First-principles data

GLLB-SC run on K2CaC2O6 [R-3m], +3% uniaxial strain along [1-100] finished: electron effective mass m* = 1.59 m₀
GFN1-xTB (tight binding) run on SnSi7C8 [P3m1] finished: electron effective mass m* = 0.75 m₀
LDA run on ordered InSe0.75S0.25 [#187] (remark: doubtful: the gap is so narrow that the bands may be inverted) finished: electron effective mass m* = 0.05 m₀
r2SCAN run on CaPbHfTiO6 [Pm] (remark: doubtful: the cell's symmetry or starting geometry may have kept it from a lower structure) finished: electron effective mass m* = 1.10 m₀